Simulation summary

[LAK on r²SCAN geometries] amorphous In-Ga-Zn oxide (In:Ga:Zn = 4:2:3), O atom (of a hydroxyl; neighbours In at 2.22 Å (which has 6 O), In at 2.29 Å (6 O), In at 2.36 Å (7 O); H at 0.971 Å; 0.97 Å from the defect) at interstitial H (charge +1; as a hydroxyl; nearest metals In at 2.7 Å, Ga at 2.7 Å, In at 2.8 Å, In at 2.8 Å and Ga at 3.2 Å) (remark: such values missed their lab check; a learned potential made the glass): ¹⁷O NMR quadrupolar coupling parameter C_Q = -7.01 MHz, η (EFG) = 0.16
[RPBE on rescaled PBEsol geometries] WSi2, (530) surface, C11b structure, unreconstructed, vicinal to (110) (remark: not checked against measurements): electron work function = 4.4 eV
[r2SCAN meta-GGA] hexagonal close-packed titanium, nearest-neighbor Ga_{Ti}–V_{Ti} pair, most stable configuration on the diffusion path: m_loc (solute) = 0.0 μB, defect-induced magnetic moment change ΔM = 0.9 μB
[PBEsol + Landauer transport] the bcc Mo(001) / 3.4 O atoms per nm² / bcc Mo(001) junction, listed from the bottom up, close-packed rows parallel (remark: the same calculation in r2SCAN missed its lab check on sharp joins of pure metals; an idealized interface): specific resistance = 0.327 fΩ m², average probability of electron reflection = 29.4 %, Landauer conductance divided by cross-sectional area = 0.8996 ×10¹⁵ S/m²
[r²SCAN+rVV10] free-standing Hf0.5Zr0.5O2 slab (parent phase: non-polar orthorhombic Pbcn, orientation: (101), cation layers: 8), hkl relative to a 4.9 Å × 5.7 Å × 5.2 Å cell, alternating Hf and Zr cation planes, unpassivated (remark: not checked against measurements; it may have no barrier to the lower form; only metastable): mean bond length of oxygen with 2 cation neighbours on the face of lower vacuum level E_vac = 2.02 Å, Bader charge averaged over O sites bound to 2 cations on the face of lower vacuum level = -1.29 e, mean bond length of oxygen with 3 cation neighbours on the face of lower vacuum level E_vac = 2.14 Å, Bader charge averaged over O sites bound to 3 cations on the face of lower vacuum level = -1.32 e
[r²SCAN+rVV10] hydrogenated a-SiCN containing 39 atom % H (Si36N22C28H54 supercell), one Xe atom, guest in the most stable position of one cell, its centre 2.11 Å from the nearest atom of the empty glass, nearest guest–host pair Xe–H at 2.76 Å (remark: not checked against measurements; the glass is a bond-switching model): E_sol (vs. free gas, < 0 if bound) = 0.21 eV, ZPE correction to the solution energy = 0.01 eV
[HSE06 on r²SCAN+rVV10 geometries] Ga2Se3 analogue of monolayer α-In2Se3, +1% equibiaxial strain, uniform 180° polarization switching, no cell relaxation (remark: not checked against measurements; not at this method's own saddle): switching barrier = 17.39 meV per 5-atom cell
[DFT (PBEsol)] LuRhGe in #62, r2SCAN-relaxed structure, b < a < c: ballistic-limit conductance per cross-sectional area, current crossing the (111) plane = 0.347 ×10¹⁵ S/m²